First-principles data

Calculations on an O atom (bonded to 1 In, 1 Ga and 1 Zn; 2.97 Å from the defect) at an O vacancy (charge 0; the missing O was bonded to 2 In and 1 Zn; nearest metals Zn at 1.6 Å, In at 1.9 Å, In at 1.9 Å, Ga at 3.3 Å and Zn at 3.6 Å) in amorphous InGaZnO4 generated with a cooling rate of 3 K/ps with LAK on r2SCAN geometries (remark: such values missed their lab check; a learned potential made the glass) yield an oxygen-17 quadrupolar coupling C_Q of 5.21 MHz.